{"formula": "Y4InS2", "sg": "P2_1/m, #11", "case": "Ge-for-In substitution (GeIn), on 1 of 4 sublattice sites", "xc": "r²SCAN+SOC", "density of states within about 0.4 eV of the Fermi level [states/eV per atom]": 0.593}
{"formula": "MgMnPt2", "sg": "P4/mmm, #123", "case": "Zn-for-Mn substitution (ZnMn), on 1 of 8 sublattice sites", "xc": "r2SCAN meta-GGA", "remark": "not the ground state", "density of states within about 0.4 eV of the Fermi level [states/eV per atom]": 0.235, "spin polarisation near the Fermi level [%]": -21.90, "net spin moment of the cell [μB]": 32.34, "largest spin moment on one atom [μB]": 4.109}
{"formula": "Au4In3Sn2Sb", "sg": "P3m1, #156", "case": "neutral missing Au atom (VAu) (next to 1 Au, 4 In and 3 Sn), 30 atoms per supercell", "xc": "r²SCAN-L", "density of states within about 0.4 eV of the Fermi level [states/eV per atom]": 0.407}
{"formula": "Yb2PdIr3", "sg": "R-3m, #166", "xc": "optB88-vdW", "density of states within about 0.4 eV of the Fermi level [states/eV per atom]": 0.714}
{"formula": "Hf5Se7Te3", "sg": "P3m1", "xc": "DFT (PBEsol)", "density of states within about 0.4 eV of the Fermi level [states/eV per atom]": 0.230}
{"formula": "Ti6RuCu5", "sg": "Cm, #8", "case": "neutral missing Ti atom (VTi) (site 3 of 4), 36 atoms per supercell", "xc": "DFT (PBEsol)", "density of states within about 0.4 eV of the Fermi level [states/eV per atom]": 0.872}
{"formula": "Sc4SbTe3", "sg": "C2/m, #12", "case": "Se-for-Te substitution (SeTe) (site 1 of 2), on 1 of 18 sublattice sites", "xc": "DFT-LDA", "density of states within about 0.4 eV of the Fermi level [states/eV per atom]": 0.722}
{"formula": "TiWCN", "sg": "P3, #143", "case": "neutral missing Ti atom (VTi) (site 1 of 3), 36 atoms per supercell", "xc": "DFT (PBEsol)", "density of states within about 0.4 eV of the Fermi level [states/eV per atom]": 0.351}